We ran hybrid DFT (HSE06) on the complex formed by titanium replacing silicon and an oxygen interstitial defect in 4H-CSi (P6<sub>3</sub>mc) (in its lowest form at each charge) (remark: not checked against measurements) and found that its ΔV<sub>rel</sub> (q = -2, E<sub>F</sub> = E<sub>V</sub>) is 14.8 Å3, its relaxation volume at charge -2, Fermi level at the bottom of the conduction band is 14.1 Å3, its linear strain dependence of the formation energy under in-plane biaxial tension on (001), defect charge -2, Fermi level pinned at the valence band edge is -331 meV/%, its strain derivative of the defect formation energy for uniaxial stress along [100] (tensile strain positive), charge state -2, E<sub>F</sub> at the VBM, minimum over defect orientations is -135 meV/% and its max ∂E<sub>form</sub>/∂ε for [100] uniaxial stress, tension positive, maximum taken over orientations, charge state q = -2, ε<sub>F</sub> = VBM is -123 meV/%. When the complex formed by aluminum replacing silicon and aluminum replacing silicon in beta-N<sub>4</sub>Si<sub>3</sub> (in its lowest form at each charge) is calculated with DD-r²SCAN (remark: not checked against measurements), the Ω<sub>rel</sub> at q = 0 is 6.7 Å3, the slope of the defect formation energy versus biaxial strain in the (001) plane (tensile positive) for charge state 0 is -318 meV/%, the strain derivative of the defect formation energy for uniaxial stress along [100] (tensile strain positive), charge state 0, minimum over defect orientations is -118 meV/% and the highest slope of formation energy vs. tensile strain among defect orientations, uniaxial stress along [100], charge 0 is -74 meV/%. When off-center F on the Ru site in hexagonal Ru (P6_3/mmc, No. 194) is calculated with DFT (r2SCAN), the relaxation volume in a 216-site supercell is 0.5 Å3, the shortest defect–Ru distance is 2.15 Å, the distance of the F defect atom from the centre of its site is 0.73 Å and the Bader net charge of the fluorine atom forming the defect is -0.68 e. When the complex formed by aluminum replacing silicon and a hydrogen interstitial defect in O<sub>4</sub>SiZr (I4<sub>1</sub>/amd) (in its lowest form at each charge) is calculated with DFT (r2SCAN) (remark: not checked against measurements), the Ω<sub>rel</sub> at q = 0 is 5.7 Å3, the slope of the defect formation energy versus biaxial strain in the (001) plane (tensile positive) for charge state 0 is -59 meV/%, the strain derivative of the defect formation energy for uniaxial stress along [100] (tensile strain positive), charge state 0, minimum over defect orientations is -59 meV/% and the highest slope of formation energy vs. tensile strain among defect orientations, uniaxial stress along [100], charge 0 is 2 meV/%. We ran DFT (r2SCAN) on the complex formed by carbon replacing aluminum and an aluminum-site vacancy in α-Al<sub>2</sub>O<sub>3</sub> (in its lowest form at each charge) (remark: not checked against measurements) and found that its ΔV<sub>rel</sub> (q = -2, E<sub>F</sub> = E<sub>V</sub>) is 5.9 Å3, its relaxation volume at charge -2, Fermi level at the bottom of the conduction band is -10.0 Å3, its linear strain dependence of the formation energy under in-plane biaxial tension on (001), defect charge -2, Fermi level pinned at the valence band edge is -169 meV/% and its dE_f/dε (uniaxial stress ∥ [100], tensile ε > 0, q = -2, E<sub>F</sub> = E<sub>VBM</sub>) is -60 meV/%. We ran DD-r²SCAN on the complex formed by fluorine replacing oxygen and an oxygen-site vacancy in quartz-type GeO<sub>2</sub> (in its lowest form at each charge) (remark: not checked against measurements) and found that its ΔV<sub>rel</sub> (q = -1, E<sub>F</sub> = E<sub>V</sub>) is -16.8 Å3, its relaxation volume at charge -1, Fermi level at the bottom of the conduction band is -24.4 Å3, its linear strain dependence of the formation energy under in-plane biaxial tension on (001), defect charge -1, Fermi level pinned at the valence band edge is 58 meV/%, its strain derivative of the defect formation energy for uniaxial stress along [100] (tensile strain positive), charge state -1, E<sub>F</sub> at the VBM, minimum over defect orientations is 8 meV/% and its max ∂E<sub>form</sub>/∂ε for [100] uniaxial stress, tension positive, maximum taken over orientations, charge state q = -1, ε<sub>F</sub> = VBM is 29 meV/%. When an indium interstitial defect in AlAs (in the lowest form on its migration path) is calculated with hybrid DFT (HSE06) (remark: a rival form or path lies close; not checked against measurements), the ΔV<sub>rel</sub> (q = +1, E<sub>F</sub> = E<sub>V</sub>) is 24.7 Å3 and the relaxation volume at charge +1, Fermi level at the bottom of the conduction band is 21.3 Å3. We ran hybrid DFT (HSE06) on the complex formed by magnesium replacing zirconium and tantalum replacing zirconium in m-O<sub>2</sub>Zr (in its lowest form at each charge) (remark: not checked against measurements) and found that its ΔV<sub>rel</sub> (q = -1, E<sub>F</sub> = E<sub>V</sub>) is -3.9 Å3, its relaxation volume at charge -1, Fermi level at the bottom of the conduction band is -3.3 Å3, its linear strain dependence of the formation energy under in-plane biaxial tension on (001), defect charge -1, Fermi level pinned at the valence band edge is 66 meV/% and its dE_f/dε (uniaxial stress ∥ [100], tensile ε > 0, q = -1, E<sub>F</sub> = E<sub>VBM</sub>) is -10 meV/%.